DFT results

Crystal; Space group; Theory; Result
Pr₂Co₂Al; Immm, #71; r2SCAN; "bare conduction-electron plasma energy E_p 3.35 eV; unscreened plasma energy (minimum over polarisation directions) 2.66 eV; lowest plasmon energy 13.04 eV; plasmonic quality factor −ε_1/ε_2 at 633 nm 0.18; solar absorptance of an opaque sample 41 %; VLT (10 nm film) 23 %"
CsNa₂SbCl₆; R3, #146; r2SCAN+rVV10; band center ε_3p − E_VBM of occupied Cl states -1.86 eV
BaZn₃In₂O₇; P6₃mc, #186; r2SCAN+SOC; "spin splitting of the valence band 0.00 meV; spin splitting of the conduction band 0.00 meV"
Ti₂VAg; P4/mmm, #123; r2SCAN; "real part ε_1 of the complex permittivity for 633 nm light 3.4; ε″(633 nm) 23"
HfTiNiRh; F4̄3m, #216; r2SCAN; "color coordinate L* 66; redness (a*) 5; CIE b* -8; CIE 1976 a,b chroma 9"
Tl4OSe; P21/m; r2SCAN+rVV10; V/N 28.6 Å³/atom
La2CrPt3As4; P-4m2; r2SCAN; V/N 19.9 Å³/atom
Mg2InNbN4; Pmn21; r2SCAN+SOC; r²SCAN bandgap including SOC 3.00 eV